Calculated properties

At the r2SCAN level, Ag4CaY3 (P4/mmm) shows a principal EFG component V_zz at the Ca site of -0.86 ×10²¹ V/m², a Ca-site field-gradient asymmetry parameter of 0.00, a Ca quadrupolar coupling constant C_Q (absolute value) of 0.851 MHz and a highest-frequency Ca NQR line of 0.182 MHz.